When an O atom (neighbours Ga at 2.03 Å (which has 5 O), In at 2.04 Å (4 O), In at 2.22 Å (6 O); 2.34 Å from the defect) at an O vacancy (charge +2; the missing O was bonded to 2 In and 1 Ga; nearest metals In at 2.3 Å, In at 2.5 Å, Ga at 3.0 Å, In at 3.2 Å and Ga at 3.4 Å) in amorphous InGaZnO4 (1 eV broadening, energy scale calibrated to ZnO's measured peak) is calculated with r²SCAN with a full core hole (remark: such values missed their lab check; a learned potential made the glass), the leading-edge position of the O K-edge XAS at σ_abs = 0.25 Mb is 531.07 eV, the O K-edge XAS centroid (528–548 eV) is 538.24 eV, the O K-edge XANES peak energy (peak 1 of 4) is 532.4 eV, the energy position of oxygen K-edge XANES peak 2 of 4 is 534.0 eV, the O K-edge absorption peak energy (3rd of 4 peaks) is 539.0 eV and the energy of the 4th of 4 peaks in the oxygen K-edge X-ray absorption spectrum is 542.4 eV.